First-principles data

We ran r²SCAN+rVV10 on La3ScBi2Sb3 [P63/mcm] (wavelength: 633, thickness: 10) and found that its minimum plasma energy over polarizations is 2.34 eV, its middle principal plasma frequency normalised by the highest is 0.42, its spectral reflectance at 633 nm is 49 %, its plasmonic figure of merit −ε′/ε″ at 633 nm is 0.00, its L* colour parameter is 76 and its a* is -1.